When Mo(C6H6)2 adsorbed on a full inhibitor layer of (dimethylamino)trimethylsilane (bound by SiMe3(NMe2) + H* → SiC3H9* + C2H7N; 2.8 per nm²) on OH-terminated amorphous SiO₂ (4.1 OH nm⁻²) (1.45 nm² cell) is calculated with rev-vdW-DF2//r2SCAN+rVV10 (remark: not checked against measurements; a structure isn't fully relaxed; one patch of a glass that a learned potential made; the slab has a lower form), the molecular E_ads, negative for exothermic adsorption is -0.52 eV.

We ran rev-vdW-DF2//r2SCAN+rVV10 on tetrakis(dimethylamido)molybdenum adsorbed on a full inhibitor layer of acetylacetone (enol) (bound by Hacac + NH2* → C5H7O2* + NH3; 3.4 per nm²), less one molecule per cell, on amorphous Si3N4 with 4.3 NH2 and 4.3 NH per nm² (1.16 nm² cell) (remark: not checked against measurements; one patch of a glass that a learned potential made; the slab has a lower form) and found that its molecular E_ads, negative for exothermic adsorption is -0.99 eV.

We ran r2SCAN+rVV10 on tetrakis(dimethylamido)hafnium adsorbed on a full inhibitor layer of trichloro(propyl)silane (bound by Si(nPr)Cl3 + H* → SiC3H7Cl2* + HCl; 2.5 per nm²) on OH-terminated amorphous HfO₂ (6.7 OH nm⁻²) (1.19 nm² cell) (remark: not checked against measurements; one patch of a glass that a learned potential made) and found that its molecular E_ads, negative for exothermic adsorption is -0.90 eV.

When pinacolborane adsorbed on OH-terminated amorphous Al₂O₃ (7.2 OH nm⁻²) (1.11 nm² cell) is calculated with HSE06-D3(BJ)//r2SCAN+rVV10 (remark: not checked against measurements; includes a surface proton's move; one patch of a glass that a learned potential made; the slab has a lower form), the molecular E_ads, negative for exothermic adsorption is -1.40 eV.